Calculated properties

## zincblende gallium antimonide
PBEsol results
Vickers hardness (empirical estimate): 4.661 GPa
longitudinal speed of sound in a polycrystal: 4.084 km/s
transverse speed of sound in a polycrystal: 2.353 km/s
elastic Debye temperature: 254.6 K
measured: Knoop hardness = 448 kgf/mm² (single crystal), longitudinal speed of sound = 4.3 km/s, transverse speed of sound = 2.52 km/s, Debye temperature = 266 K (referred to 0 K)